Simulation summary

Q: What does HSE give for AgHgPSe4 [Pc]?
A: The calculated E_gap is 1.83 eV.

Q: What does HSE give for NbLuS4 [C2/c]?
A: The calculated E_gap is 0.87 eV.

Task: estimate the AM05 result for Cu2Sn [P4/nmm].
Answer: calculated E_gap 0.00 eV

Task: estimate the HSE result for Cu2AgTa [Fm-3m].
Answer: calculated E_gap 0.00 eV

Q: What does HSE give for PbCu2Se2Te [Imm2]?
A: The calculated E_gap is 0.00 eV.

Task: estimate the optB86b-vdW result for Zn2HgCdTe4 [Cm].
Answer: calculated E_gap 0.28 eV

Task: estimate the CAM-B3LYP result for Al2In3Sc3N8 [P2/m] (-3% uniaxial strain parallel to [010]).
Answer: calculated E_gap 6.01 eV

Q: What does HSE give for InSc2YN4 [I4/mmm] (-1% uniaxial strain parallel to [110])?
A: The calculated E_gap is 1.60 eV.